[r²SCAN] Fe4Pt5Ag (#123): sizes of spin moments (with spin-orbit coupling, Fe) = 3.30 μB, net spin moment (with spin-orbit coupling) = 14.48 μB per formula unit
[r²SCAN+U] K2NaPuF6 (#14): sizes of spin moments (with spin-orbit coupling, Pu) = 4.22 μB, net spin moment (with spin-orbit coupling) = 4.86 μB per formula unit